Calculated properties

Formula, Case, Functional, Remark, Result
4-layer MoSe2 with AbA BcB CaC BcB stacking, "site order: bottom to top, uppercase = anion", DFT-LDA, not checked against measurements, mean electrostatic potential at layer 2's atoms minus layer 1's (from the bottom) -53.7 mV; mean electrostatic potential at layer 3's atoms minus layer 2's (from the bottom) -64.9 mV; mean electrostatic potential at layer 4's atoms minus layer 3's (from the bottom) 49.6 mV
amorphous InGaZnO4 with a low mass density of 5.53 g cm⁻³, "O atom (bonded to 4 In; 3.18 Å from the defect) at an O vacancy holding two H (charge +2; as one H on metal and a hydroxyl; the missing O was bonded to 2 In and 2 Zn; nearest metals In at 1.9 Å, In at 2.1 Å, Zn at 2.4 Å, Zn at 3.1 Å and Ga at 3.6 Å)", r2SCAN meta-GGA, "not checked against measurements; a learned potential made the glass; without the cell's charged background, about 0.2 eV higher per unit of positive charge; with the core hole its sign may differ", initial-state O 1s binding-energy shift (relative to its element's mean in the defect-free film) -0.15 eV; initial-state O 1s binding-energy shift (relative to the same atom without the defect) 0.30 eV